{"compound": "Ti2Sn", "space_group": "I4/mmm", "system": "(001) surface, 9.0 Å film", "method": "DFT (r2SCAN)", "density of states within about 0.2 eV of the Fermi level [states/eV per atom]": 1.876}
{"compound": "CrGa2S4", "space_group": "P-3m1", "system": "2D sheet, 1 layer", "method": "DFT (LDA)", "density of states within about 0.2 eV of the Fermi level [states/eV per atom]": 0.212, "spin polarisation near the Fermi level [%]": -98.12, "largest spin moment on one atom [μB]": 1.911, "magnetocrystalline anisotropy (positive for an easy axis) [meV/atom]": -0.044, "magnetocrystalline anisotropy per area of the film (positive for an easy axis) [mJ/m²]": -0.453, "orbital moment of the most magnetic element [μB]": -0.011}
{"compound": "YNiGa2", "space_group": "Cmcm", "method": "DFT (PBEsol)", "density of states within about 0.2 eV of the Fermi level [states/eV per atom]": 0.424}
{"compound": "MnNi3Ga2", "space_group": "P-3m1", "method": "PBEsol+SOC", "density of states within about 0.2 eV of the Fermi level [states/eV per atom]": 0.593, "largest spin moment on one atom [μB]": 3.262, "largest orbital moment on one atom, in size [μB]": 0.014}
{"compound": "AgGa4Al3 (010)", "space_group": "C2/m", "system": "5.8 Å film", "method": "HSE12s", "density of states within about 0.2 eV of the Fermi level [states/eV per atom]": 0.317}
{"compound": "Hf2TiNbN4", "space_group": "I-4m2", "method": "DFT (r2SCAN)", "density of states within about 0.2 eV of the Fermi level [states/eV per atom]": 0.414}
{"compound": "Ta5Mo4Pt (101)", "space_group": "P4/mmm", "system": "12.6 Å film", "method": "DFT (r2SCAN)", "remark": "doubtful: the cells may differ in a second way, such as a distortion that only some of them made, so their differences needn't come from the stated change", "density of states within about 0.2 eV of the Fermi level [states/eV per atom]": 0.679}
{"compound": "VMo2", "system": "(010) film, about 11 Å thick ({110} on the underlying cubic axes), with Cr for the outermost V", "method": "DFT (PBEsol)", "density of states within about 0.2 eV of the Fermi level [states/eV per atom]": 0.829}